First-principles data

Hf3Ir [Pm-3n]
functional: GGA-PBEsol
D(E) averaged from about 0.2 eV below to about 0.2 eV above E_F: 1.152 states/eV per atom

Sc2InS [R-3m], uniaxial strain ε = -1.5% along [1-100]
functional: PET-MAD-S 1.6 (machine-learned potential)
mean atomic volume: 20.7 Å³/atom

C18H4I4N4S4 [P-1], at a pressure of 4 GPa
functional: HSE
theoretical band gap E_g: 1.88 eV

Co5NiS8 [F-43m]
functional: MACE-MPA-0 (machine-learned potential)
formation energy: -0.45 eV per atom

carbon tetrafluoride [C2/c]
functional: PBEsol+D3(BJ)
theoretical band gap E_g: 9.50 eV

pyrochlore-type lanthanum zirconate, ε_biax = -1.2% in the (111) plane
functional: GGA-PBEsol
elastic strain energy: 4.163 meV per atom
average in-plane stress (tensile positive): -4.013 GPa

Ir7Al3 [C2/m]
functional: GGA-PBEsol
D(E) averaged from about 0.2 eV below to about 0.2 eV above E_F: 0.548 states/eV per atom

Ag4SeF2 [P21/m]
functional: r²SCAN
D(E) averaged from about 0.4 eV below to about 0.4 eV above E_F: 0.192 states/eV per atom
ΔE relative to I4/mmm: -100.5 meV per atom

Ga3B4As4Sb3 [R3m]
functional: GGA-PBEsol
theoretical band gap E_g: 0.00 eV

C3H3BrN2O3 [P21/m], ε_biax = -0.5% in the (100) plane
functional: r2SCAN+D3(BJ)
remark: doubtful
directional harmonic mean hole mass ⟨1/m_h*⟩⁻¹: 2.827 m0

CuBiO2 [P21/m], ε_biax = -1.5% in the (001) plane
functional: GGA-PBEsol
remark: without LO-TO splitting
highest-frequency Γ mode without LO–TO splitting: 647 cm^-1

TiW4 [I4/m]
functional: vdW-DF-cx
mean atomic volume: 15.6 Å³/atom